Calculated properties

At the PET-OMat-S (machine-learned potential) level, LaCu3Ge (#8) shows a Hill-averaged shear modulus GH of 19.63 GPa, an E_Hill of 54.93 GPa, a VRH Poisson's ratio of 0.399, an isotropic aggregate VP of 3.949 km s⁻¹, a polycrystalline transverse sound velocity of 1.618 km s⁻¹ and a Debye temperature from elastic wave velocities of 208.8 K.
According to PBEsol, ZrSiC2 (#156) has a Hill-averaged shear modulus GH of 52.73 GPa, an E_Hill of 143.0 GPa, an elastic constant C11 of 272.4 GPa, an elastic constant C12 of 93.57 GPa and an elastic constant C13 of 132.6 GPa.
At the SevenNet-l3i5+D3(BJ) (machine-learned potential) level, BeCdHg3S5 (#160) shows a Hill-averaged shear modulus GH of 9.53 GPa, an E_Hill of 27.17 GPa, an elastic constant C11 of 67.68 GPa, an elastic constant C12 of 56.13 GPa, an elastic constant C13 of 48.43 GPa and an elastic constant C33 of 121.7 GPa.
At the PET-OMat-S (machine-learned potential) level, TiRhZn (#15) shows a Hill-averaged shear modulus GH of 48.53 GPa, an E_Hill of 131.4 GPa, a VRH Poisson's ratio of 0.354, an isotropic aggregate VP of 5.146 km s⁻¹, a polycrystalline transverse sound velocity of 2.448 km s⁻¹ and a Debye temperature from elastic wave velocities of 334.1 K.
At the PBEsol level, ZnPbP2 (#122) shows a Hill-averaged shear modulus GH of 33.68 GPa, an E_Hill of 86.02 GPa, an elastic constant C11 of 92.51 GPa, an elastic constant C12 of 50.05 GPa, an elastic constant C13 of 49.26 GPa and an elastic constant C33 of 95.96 GPa.
At the MACE-MPA-0 (machine-learned potential) level, Te3SeO12 (#3) shows a Hill-averaged shear modulus GH of 37.62 GPa, an E_Hill of 96.58 GPa, a maximum zone-centre phonon frequency ω_max of the modelled cell of 694.1 cm⁻¹, a ΔH_mix relative to TeO3 (Pnna) and SeO3 (Pnna) of 4.515 meV atom⁻¹, a VRH Poisson's ratio of 0.284 and an isotropic aggregate VP of 4.901 km s⁻¹.
At the HSE06 level, Cs3LaSc2S6 (#8) shows a Hill-averaged shear modulus GH of 23.59 GPa, an E_Hill of 60.01 GPa, a maximum zone-centre phonon frequency ω_max of the modelled cell of 293.0 cm⁻¹, a ΔH_mix relative to CsScS2 (R3m) and CsLaS2 (R3m) of 20.46 meV atom⁻¹, a VRH Poisson's ratio of 0.272 and an isotropic aggregate VP of 4.322 km s⁻¹.
At the SevenNet-0 (machine-learned potential) level, Cd3Hg2SeTe4 (#160) shows a Hill-averaged shear modulus GH of 9.73 GPa, an E_Hill of 26.72 GPa, an elastic constant C11 of 50.39 GPa, an elastic constant C12 of 28.47 GPa, an elastic constant C13 of 26.11 GPa and an elastic constant C33 of 54.63 GPa.
At the PET-OMat-S (machine-learned potential) level, LiHfIrSi (F-43m) shows a Hill-averaged shear modulus GH of 76.40 GPa, an E_Hill of 198.2 GPa, an elastic constant C11 of 233.3 GPa, an elastic constant C12 of 127.6 GPa, an elastic constant C44 of 97.83 GPa and a VRH Poisson's ratio of 0.297.
At the PET-OMat-S+D3(BJ) (machine-learned potential) level, Sr2CrNbO6 (#12) (remark: not the ground state) shows a Hill-averaged shear modulus GH of 74.47 GPa, an E_Hill of 194.0 GPa, a VRH Poisson's ratio of 0.303, an isotropic aggregate VP of 6.911 km s⁻¹, a polycrystalline transverse sound velocity of 3.676 km s⁻¹ and a Debye temperature from elastic wave velocities of 526.4 K.
At the EAM (force field) level, CoCuNi2 (P2/m) shows a Hill-averaged shear modulus GH of 75.54 GPa, an E_Hill of 197.1 GPa, a maximum zone-centre phonon frequency ω_max of the modelled cell of 314.9 cm⁻¹, a ΔH_mix relative to CoNi3 (R-3m) and CoCu3 (R-3m) of 13.30 meV atom⁻¹, a VRH Poisson's ratio of 0.304 and an isotropic aggregate VP of 5.489 km s⁻¹.
According to PET-OMat-S (machine-learned potential), Rb2AuI (#123) has a Hill-averaged shear modulus GH of 5.85 GPa, an E_Hill of 14.86 GPa, an elastic constant C11 of 23.49 GPa, an elastic constant C12 of 4.19 GPa, an elastic constant C13 of 4.50 GPa and an elastic constant C33 of 23.70 GPa.
According to MACE-MPA-0+D3(BJ) (machine-learned potential), Bi3SbTe4S2 (#6) has a Hill-averaged shear modulus GH of 18.63 GPa, an E_Hill of 47.25 GPa, a maximum zone-centre phonon frequency ω_max of the modelled cell of 223.6 cm⁻¹, a ΔH_mix relative to Bi2Te2S (R-3m) and Sb2Te2S (R-3m) of 0.900 meV atom⁻¹ and a VRH Poisson's ratio of 0.268.
According to PET-OMat-S (machine-learned potential), WRuNi2 (#119) has a Hill-averaged shear modulus GH of 100.7 GPa, an E_Hill of 266.1 GPa, an elastic constant C11 of 315.4 GPa, an elastic constant C12 of 200.3 GPa, an elastic constant C13 of 206.8 GPa and an elastic constant C33 of 375.1 GPa.
At the PET-MAD-S 1.6 (machine-learned potential) level, CsScSeTe (R3m) shows a Hill-averaged shear modulus GH of 18.85 GPa, an E_Hill of 47.95 GPa, an elastic constant C11 of 58.20 GPa, an elastic constant C12 of 22.20 GPa, an elastic constant C13 of 18.32 GPa and an elastic constant C33 of 83.50 GPa.
At the optPBE-vdW level, Ga3AlAs2Sb2 (#25) shows a Hill-averaged shear modulus GH of 30.62 GPa, an E_Hill of 76.29 GPa, a VRH Poisson's ratio of 0.246, a Vickers hardness HV from an empirical formula of 4.623 GPa, an isotropic aggregate VP of 4.345 km s⁻¹ and a polycrystalline transverse sound velocity of 2.523 km s⁻¹.